Simulation summary

Compound & Case & Theory & Remark & Log10 of the reaction probability per collision from the gas (300 °C, if the layer doesn't block it) \\
\hline
HCOOH(ads) → CHOH(ads) + O(ads) on Ru(0001) at a CH2CHCH2 precoverage of 2.9 nm⁻² & 1.02 nm² surface supercell & harmonic transition-state theory on r2SCAN+rVV10//rev-vdW-DF2 & the same calculation in rev-vdW-DF2 missed its lab check on clean surfaces' barriers; any barrier to entering the layer is left out & -2.0 \\
SiH3CH3(ads) → SiH2CH3(ads) + H(ads) on MoSi2(112) (tetragonal, Si termination, Br precoverage 6.5 nm⁻²) & 1.24 nm² surface supercell & harmonic transition-state theory on rev-vdW-DF2 & this method missed its lab check on clean surfaces' barriers; the layer has a lower arrangement that the search missed; the surface itself rearranges; the layer rearranges into a higher form than its reference, and a lower one may exist & -12.0 \\
*SiH(CH3)3 → *Si(CH3)3 + *H on Mo(110) predosed with iodine to 5.3 atoms nm⁻² & 1.12 nm² surface supercell & harmonic transition-state theory on r2SCAN+rVV10//rev-vdW-DF2 & the same calculation in rev-vdW-DF2 missed its lab check on clean surfaces' barriers; any barrier to entering the layer is left out; may be too fast, as any rise to the separated fragments isn't counted & -6.3 \\
reaction SiHCl3* → SiHCl2* + Cl* on Si-terminated C54-TiSi2(111) precovered with 3.9 (Cp) per nm² & 1.82 nm² surface supercell & harmonic transition-state theory on RPBE//rev-vdW-DF2 & the layer has a lower arrangement that the search missed & -34.3 \\